rev-vdW-DF2 predicts that NbMoS3Se in P3m1, No. 156 has a formation energy from the elements of -1.04 eV/atom.